crystal  symmetry  theory  remark  heat of formation [eV/atom]
AuMo<sub>3</sub>  Pm-3n  r²SCAN+rVV10  -  0.2
SnPdTa<sub>6</sub>  P3  r²SCAN+SOC  doubtful: it includes the strain energy of another functional's geometry  -0.1